Computed values

Formula  System  Theory  Remark  Result
gaseous InH2(NH3)⁻  singlet, in loosely held pieces, anion of: amminedihydridoindium  ωB97X-D3(BJ)  -  shortest In–H distance 1.888 angstrom; interatomic distance d(In-N) 3.236 angstrom
gaseous InH3(OMe2)⁺  doublet, rearranged, cation of: (dimethyl ether)trihydridoindium  ωB97X-D3(BJ)  DFT may falsely share the charge between the ion's pieces  shortest In–H distance 1.707 angstrom; interatomic distance d(In-O) 3.496 angstrom
gaseous InH(NH3)⁻  doublet, in loosely held pieces, anion of: amminehydridoindium  ωB97X-D3(BJ)  -  shortest In–H distance 1.891 angstrom; interatomic distance d(In-N) 3.281 angstrom
gaseous [InH2(vinyl)]2  -  PBE0-D3(BJ)  -  minimum In-H distance from the central atom to a ligand 1.709 angstrom; longest In-H bond length, centre to ligand 1.968 angstrom; In-C bond distance, center to ligand 2.130 angstrom; IAO atomic charge at the In centre 0.62 e; q(In) of the central atom from Bader analysis 1.17 e; separation of the two central atoms 2.951 angstrom
gaseous InH2(SiMe3)⁺  doublet, in loosely held pieces, cation of: dihydrido(trimethylsilyl)indium  ωB97X-D3(BJ)  -  shortest In–H distance 2.872 angstrom; interatomic distance d(In-Si) 2.748 angstrom
gaseous InH2(OiPr)  -  PBE0-D3(BJ)  -  minimum In-H distance from the central atom to a ligand 1.704 angstrom; longest In-H bond length, centre to ligand 1.715 angstrom; In-O bond distance, center to ligand 1.987 angstrom; IAO atomic charge at the In centre 0.83 e; q(In) of the central atom from Bader analysis 1.32 e
gaseous InH3⁺  doublet, in loosely held pieces, cation of: indium trihydride  ωB97X-D3(BJ)  -  shortest In–H distance 1.660 angstrom
gaseous InH3(NH3)⁺  doublet, in loosely held pieces, cation of: amminetrihydridoindium  ωB97X-D3(BJ)  -  shortest In–H distance 1.739 angstrom; interatomic distance d(In-N) 4.334 angstrom